First-principles data

With HSE06 on r2SCAN geometries, we obtain for an O vacancy (charge +1) in amorphous indium gallium zinc oxide with an atomic ratio of In:Ga:Zn = 1:3:2 (remark: not checked against measurements; a learned potential made the glass; such forms are almost never the stable ones; some sites may ionize in a larger cell) a standard deviation of the whole ESR pattern from In, Ga and H hyperfine splittings (mean over 35 sites) of 157.0 mT, a standard deviation of the whole ESR pattern from In, Ga and H hyperfine splittings (lowest of 35 sites) of 35.7 mT, a standard deviation of the whole ESR pattern from In, Ga and H hyperfine splittings (highest of 35 sites) of 548.1 mT and a scatter (1σ) of the standard deviation of the whole ESR pattern from In, Ga and H hyperfine splittings (over 35 sites) of 148.4 mT.
Calculations on interstitial H (charge 0; as H on metal; nearest metals Ga at 1.8 Å, Ga at 2.5 Å, Zn at 2.7 Å, Zn at 3.1 Å and Zn at 3.3 Å) in amorphous In-Ga-Zn oxide (In:Ga:Zn = 1:3:6) with LAK on r2SCAN geometries (remark: not checked against measurements; a learned potential made the glass; this form is never the stable one in HSE06) yield a standard deviation of the whole ESR pattern from In, Ga and H hyperfine splittings of 19.5 mT, a standard deviation of the whole ESR pattern from In, Ga and H hyperfine splittings (without the nucleus that adds most) of 11.9 mT and a participation ratio of the spin (as a share of a cell of about 150 atoms) of 0.046.
With LAK on r2SCAN geometries, we obtain for an O vacancy holding one H (charge 0; as H on metal; the missing O was bonded to 2 Ga and 1 Zn; nearest metals Ga at 1.9 Å, Zn at 2.5 Å, Ga at 2.9 Å, Ga at 3.0 Å and In at 3.6 Å) in InGaZnO4 in the amorphous state (remark: not checked against measurements; a learned potential made the glass; this form is never the stable one in HSE06) a standard deviation of the whole ESR pattern from In, Ga and H hyperfine splittings of 90.5 mT, a standard deviation of the whole ESR pattern from In, Ga and H hyperfine splittings (without the nucleus that adds most) of 4.1 mT and a participation ratio of the spin (as a share of a cell of about 170 atoms) of 0.035.
With LAK on r2SCAN geometries, we obtain for an O vacancy (charge +1; the missing O was bonded to 3 In and 1 Zn; nearest metals In at 1.9 Å, In at 2.1 Å, In at 2.7 Å, Zn at 2.7 Å and In at 3.6 Å) in amorphous In-Ga-Zn oxide (In:Ga:Zn = 5:1:3) (remark: not checked against measurements; a learned potential made the glass; it may ionize in a larger cell; this form is never the stable one in HSE06) a standard deviation of the whole ESR pattern from In, Ga and H hyperfine splittings of 251.4 mT, a standard deviation of the whole ESR pattern from In, Ga and H hyperfine splittings (without the nucleus that adds most) of 42.5 mT and a participation ratio of the spin (as a share of a cell of about 170 atoms) of 0.052.
With DFT-r2SCAN, we obtain for interstitial H (charge 0; as H on metal; nearest metals Zn at 1.7 Å, Zn at 2.1 Å, Zn at 2.8 Å, Zn at 3.0 Å and Zn at 3.1 Å) in amorphous In-Zn oxide (In:Zn = 1:3) (remark: not checked against measurements; a learned potential made the glass; the structure isn't a minimum in HSE06; this form is never the stable one in HSE06) a standard deviation of the whole ESR pattern from In, Ga and H hyperfine splittings of 16.3 mT, a standard deviation of the whole ESR pattern from In, Ga and H hyperfine splittings (without the nucleus that adds most) of 4.5 mT and a participation ratio of the spin (as a share of a cell of about 150 atoms) of 0.045.
Calculations on an O vacancy (charge +1; the missing O was bonded to 3 Ga; nearest metals Ga at 1.5 Å, Ga at 2.2 Å, Ga at 2.6 Å, Zn at 3.3 Å and Ga at 3.3 Å) in amorphous ternary oxide containing gallium and zinc in a mole ratio of 2 to 1 with LAK on r2SCAN geometries (remark: not checked against measurements; a learned potential made the glass; this form is never the stable one in HSE06) yield a standard deviation of the whole ESR pattern from In, Ga and H hyperfine splittings of 70.8 mT, a standard deviation of the whole ESR pattern from In, Ga and H hyperfine splittings (without the nucleus that adds most) of 33.7 mT and a participation ratio of the spin (as a share of a cell of about 170 atoms) of 0.047.
Calculations on an O vacancy (charge +1; the missing O was bonded to 1 In and 3 Zn; nearest metals In at 2.2 Å, Zn at 2.2 Å, Zn at 2.3 Å, Zn at 2.5 Å and Zn at 3.7 Å) in amorphous In-Ga-Zn oxide (In:Ga:Zn = 2:1:2) with DFT-r2SCAN (remark: not checked against measurements; a learned potential made the glass; it may ionize in a larger cell; this form is never the stable one in HSE06) yield a standard deviation of the whole ESR pattern from In, Ga and H hyperfine splittings of 482.0 mT, a standard deviation of the whole ESR pattern from In, Ga and H hyperfine splittings (without the nucleus that adds most) of 26.4 mT and a participation ratio of the spin (as a share of a cell of about 160 atoms) of 0.043.
Calculations on an O vacancy (charge +1; the missing O was bonded to 1 In and 2 Ga; nearest metals Ga at 1.7 Å, In at 2.2 Å, Ga at 2.7 Å, In at 3.4 Å and Ga at 3.4 Å) in amorphous indium gallium zinc oxide with an atomic ratio of In:Ga:Zn = 1:4:1 with DFT-r2SCAN (remark: not checked against measurements; a learned potential made the glass; this form is never the stable one in HSE06) yield a standard deviation of the whole ESR pattern from In, Ga and H hyperfine splittings of 119.1 mT, a standard deviation of the whole ESR pattern from In, Ga and H hyperfine splittings (without the nucleus that adds most) of 70.1 mT and a participation ratio of the spin (as a share of a cell of about 170 atoms) of 0.036.